Within r2SCAN+rVV10, melt-quenched amorphous 35TiO2-6ZrO2-59TeO2 (mol%) (remark: a learned potential made the glass) is found to have an average O Born effective charge Z* of -2.39 e, an average Te Born effective charge Z* of 4.47 e, an average Ti Born effective charge Z* of 5.24 e and an average Zr Born effective charge Z* of 5.53 e.